Simulation summary

Task: estimate the DFT (r2SCAN) result for In2B2AlSb5 (No. 20).
Answer: volumetric mass density 5.533 g/cm3, mean nearest-neighbour (NN) spacing 2.475 angstrom, a-axis length 5.961 angstrom, b 30.34 angstrom, lattice constant c 5.888 angstrom and avg. distance from B to its 4 NNs 2.383 angstrom

Q: What does DFT-PBEsol give for Zn3HgS2Te2 (P3m1)?
A: The volumetric mass density is 5.955 g/cm3, the mean nearest-neighbour (NN) spacing is 2.427 angstrom, the a-axis length is 4.126 angstrom, the lattice constant c is 13.54 angstrom, the avg. distance from Zn to its 4 NNs is 2.508 angstrom and the avg. distance from Hg to its 4 NNs is 2.611 angstrom.

Q: What does DFT-PBEsol give for YP2 (No. 62)?
A: The volumetric mass density is 4.567 g/cm3, the mean nearest-neighbour (NN) spacing is 2.598 angstrom, the a-axis length is 6.418 angstrom, the b is 3.565 angstrom, the lattice constant c is 9.589 angstrom and the avg. distance from Y to its 9 NNs is 2.867 angstrom.

Q: What does DFT (r2SCAN) give for Cd3TeSe2 (No. 36)?
A: The volumetric mass density is 5.574 g/cm3, the mean nearest-neighbour (NN) spacing is 2.688 angstrom, the a-axis length is 4.439 angstrom, the b is 23.06 angstrom, the lattice constant c is 7.247 angstrom and the avg. distance from Te to its 4 NNs is 2.812 angstrom.

Q: What does DFT-PBEsol give for Al4Sb3P (P-43m)?
A: The volumetric mass density is 3.921 g/cm3, the mean nearest-neighbour (NN) spacing is 2.514 angstrom, the a-axis length is 5.977 angstrom and the avg. distance from Sb to its 4 NNs is 2.642 angstrom.

Q: What does DFT-PBEsol give for Cd5MgS6 (No. 157)?
A: The volumetric mass density is 4.414 g/cm3, the mean nearest-neighbour (NN) spacing is 2.492 angstrom, the a-axis length is 7.116 angstrom, the lattice constant c is 6.681 angstrom, the avg. distance from Cd to its 4 NNs is 2.526 angstrom and the avg. distance from Mg to its 4 NNs is 2.448 angstrom.

Q: What does DFT-PBEsol give for Ga3AlO6 (No. 146)?
A: The volumetric mass density is 5.861 g/cm3, the mean nearest-neighbour (NN) spacing is 1.907 angstrom, the a-axis length is 4.944 angstrom, the lattice constant c is 13.34 angstrom, the avg. distance from Al to its 6 NNs is 1.925 angstrom and the avg. distance from Ga to its 6 NNs is 2.003 angstrom.

Q: What does PBE+D3(BJ) give for Ga6In6Te2SSe9 (No. 157)?
A: The volumetric mass density is 5.234 g/cm3, the mean nearest-neighbour (NN) spacing is 2.571 angstrom, the a-axis length is 6.791 angstrom, the lattice constant c is 16.73 angstrom, the avg. distance from S to its 3 NNs is 2.506 angstrom and the avg. distance from Te to its 3 NNs is 2.798 angstrom.

Q: What does DFT-PBEsol give for AlGaIn2Sb3As (No. 25)?
A: The volumetric mass density is 5.281 g/cm3, the mean nearest-neighbour (NN) spacing is 2.628 angstrom, the a-axis length is 4.399 angstrom, the b is 8.837 angstrom, the lattice constant c is 6.200 angstrom and the avg. distance from Sb to its 4 NNs is 2.733 angstrom.

Q: What does DFT-PBE give for NbTaC2 (No. 123)?
A: The volumetric mass density is 11.00 g/cm3, the mean nearest-neighbour (NN) spacing is 2.240 angstrom, the avg. distance from Ta to its 6 NNs is 2.240 angstrom and the avg. distance from Nb to its 6 NNs is 2.240 angstrom.

Task: estimate the DFT-PBEsol result for GaSc2AlO6 (R3).
Answer: volumetric mass density 4.600 g/cm3, mean nearest-neighbour (NN) spacing 1.938 angstrom, a-axis length 5.123 angstrom, lattice constant c 13.47 angstrom, avg. distance from Al to its 6 NNs 1.932 angstrom and avg. distance from Sc to its 6 NNs 2.118 angstrom

Q: What does DFT-PBEsol give for Sn2Ge4TeSe5 (No. 1)?
A: The volumetric mass density is 5.996 g/cm3, the mean nearest-neighbour (NN) spacing is 2.706 angstrom, the a-axis length is 7.067 angstrom, the b is 7.072 angstrom, the lattice constant c is 7.109 angstrom and the avg. distance from Te to its 6 NNs is 2.987 angstrom.

Q: What does DFT-PBEsol give for AlInN2 (No. 8)?
A: The volumetric mass density is 5.502 g/cm3, the mean nearest-neighbour (NN) spacing is 1.973 angstrom, the a-axis length is 12.19 angstrom, the b is 3.302 angstrom, the lattice constant c is 7.910 angstrom and the conventional unit-cell parameter β is 105.0 degrees.

Q: What does DFT (r2SCAN) give for NaAg3C2O6 (P-3m1)?
A: The volumetric mass density is 5.037 g/cm3, the mean nearest-neighbour (NN) spacing is 1.689 angstrom, the a-axis length is 5.171 angstrom, the lattice constant c is 6.643 angstrom, the avg. distance from Na to its 6 NNs is 2.300 angstrom and the avg. distance from Ag to its 6 NNs is 2.548 angstrom.

Q: What does DFT-PBEsol give for SnGeCSiO8 (No. 44)?
A: The volumetric mass density is 4.237 g/cm3, the mean nearest-neighbour (NN) spacing is 1.580 angstrom, the a-axis length is 5.970 angstrom, the b is 6.739 angstrom, the lattice constant c is 7.002 angstrom and the avg. distance from Ge to its 6 NNs is 1.972 angstrom.

Task: estimate the PBE+D3(BJ) result for Pb3Si2GeCl18 (No. 155).
Answer: volumetric mass density 3.219 g/cm3, mean nearest-neighbour (NN) spacing 2.345 angstrom, a-axis length 11.77 angstrom, lattice constant c 17.90 angstrom, avg. distance from Ge to its 6 NNs 2.332 angstrom and avg. distance from Si to its 6 NNs 2.236 angstrom

Q: What does DFT-PBE give for GeCSi6 (Pm)?
A: The volumetric mass density is 2.932 g/cm3, the mean nearest-neighbour (NN) spacing is 2.161 angstrom, the a-axis length is 6.092 angstrom, the b is 3.656 angstrom, the lattice constant c is 6.437 angstrom and the conventional unit-cell parameter β is 90.47 degrees.

Task: estimate the DFT-PBEsol result for BaPbTi2O6 (R3m).
Answer: volumetric mass density 7.121 g/cm3, mean nearest-neighbour (NN) spacing 2.029 angstrom, a-axis length 5.599 angstrom, lattice constant c 13.82 angstrom, avg. distance from Ba to its 12 NNs 2.809 angstrom and avg. distance from Pb to its 12 NNs 2.816 angstrom

Task: estimate the DFT-PBEsol result for Hf3Mo2WC3N3 (P31m).
Answer: volumetric mass density 12.50 g/cm3, mean nearest-neighbour (NN) spacing 2.196 angstrom, a-axis length 5.144 angstrom, lattice constant c 5.736 angstrom, avg. distance from Mo to its 6 NNs 2.176 angstrom and avg. distance from W to its 6 NNs 2.166 angstrom

Q: What does DFT-PBEsol give for Y4SO5 (No. 18)?
A: The volumetric mass density is 5.064 g/cm3, the mean nearest-neighbour (NN) spacing is 2.243 angstrom, the a-axis length is 6.505 angstrom, the b is 7.954 angstrom, the lattice constant c is 5.928 angstrom and the avg. distance from O to its 4 NNs is 2.324 angstrom.

Task: estimate the DFT-PBEsol result for Zr7HfO16 (No. 1).
Answer: volumetric mass density 6.391 g/cm3, mean nearest-neighbour (NN) spacing 2.099 angstrom, a-axis length 5.187 angstrom, b 5.290 angstrom, lattice constant c 10.16 angstrom and avg. distance from Hf to its 7 NNs 2.134 angstrom

Task: estimate the DFT-PBE result for pyrite-type titanium dioxide.
Answer: volumetric mass density 4.520 g/cm3, mean nearest-neighbour (NN) spacing 2.000 angstrom, a-axis length 4.896 angstrom and avg. distance from Ti to its 6 NNs 2.000 angstrom
Measurements on TiO2 (rutile, P42/mnm) find a density of 4.25 g/cm³.

Q: What does DFT-PBEsol give for In3AlAs2Sb2 (No. 42)?
A: The volumetric mass density is 5.326 g/cm3, the mean nearest-neighbour (NN) spacing is 2.598 angstrom, the a-axis length is 8.732 angstrom, the b is 8.799 angstrom, the lattice constant c is 12.41 angstrom and the avg. distance from In to its 4 NNs is 2.728 angstrom.

Task: estimate the DFT (r2SCAN) result for Pt3PdSiGe3 (No. 107).
Answer: volumetric mass density 12.47 g/cm3, mean nearest-neighbour (NN) spacing 2.487 angstrom, a-axis length 4.975 angstrom, lattice constant c 10.09 angstrom, avg. distance from Pd to its 6 NNs 2.592 angstrom and avg. distance from Pt to its 6 NNs 2.576 angstrom

Task: estimate the DFT-PBEsol result for Sn2SiGe3N8 (No. 6).
Answer: volumetric mass density 5.290 g/cm3, mean nearest-neighbour (NN) spacing 1.836 angstrom, a-axis length 8.175 angstrom, b 3.156 angstrom, lattice constant c 8.254 angstrom and conventional unit-cell parameter β 118.6 degrees

Task: estimate the DFT-PBEsol result for CoRuCu2Al8 (I4/mmm).
Answer: volumetric mass density 4.399 g/cm3, mean nearest-neighbour (NN) spacing 2.462 angstrom, a-axis length 5.948 angstrom, lattice constant c 10.73 angstrom, avg. distance from Ru to its 10 NNs 2.542 angstrom and avg. distance from Co to its 10 NNs 2.496 angstrom

Task: estimate the DFT-PBEsol result for Sn3TiO8 (No. 156).
Answer: volumetric mass density 2.666 g/cm3, mean nearest-neighbour (NN) spacing 1.862 angstrom, a-axis length 6.168 angstrom, lattice constant c 10.06 angstrom and avg. distance from Sn to its 4 NNs 1.917 angstrom

Task: estimate the DFT (r2SCAN) result for geversite (platinum diantimonide).
Answer: volumetric mass density 10.59 g/cm3, mean nearest-neighbour (NN) spacing 2.697 angstrom, a-axis length 6.504 angstrom and avg. distance from Sb to its 4 NNs 2.725 angstrom
As measured, it has a density of 10.91 g/cm³ (geversite, pyrite type) and a = 6.44 Å (pyrite type).

Q: What does DFT (LDA) give for TiGe3O8 (No. 44)?
A: The volumetric mass density is 5.031 g/cm3, the mean nearest-neighbour (NN) spacing is 1.799 angstrom, the a-axis length is 3.708 angstrom, the b is 8.279 angstrom, the lattice constant c is 8.467 angstrom and the avg. distance from Ti to its 4 NNs is 1.839 angstrom.

Q: What does DFT-PBE give for GaScN2 (No. 5)?
A: The volumetric mass density is 5.518 g/cm3, the mean nearest-neighbour (NN) spacing is 2.144 angstrom, the a-axis length is 5.441 angstrom, the b is 9.279 angstrom, the lattice constant c is 5.440 angstrom and the conventional unit-cell parameter β is 110.3 degrees.

Task: estimate the DFT-PBEsol result for Ni2RhPt2Ru (No. 5).
Answer: volumetric mass density 15.06 g/cm3, mean nearest-neighbour (NN) spacing 2.602 angstrom, a-axis length 4.613 angstrom, b 7.943 angstrom, lattice constant c 4.544 angstrom and conventional unit-cell parameter β 109.6 degrees

Q: What does DFT-PBEsol give for CrLiNaO4 (No. 63)?
A: The volumetric mass density is 2.777 g/cm3, the mean nearest-neighbour (NN) spacing is 1.795 angstrom, the a-axis length is 6.083 angstrom, the b is 9.026 angstrom, the lattice constant c is 6.357 angstrom and the avg. distance from Na to its 4 NNs is 2.360 angstrom.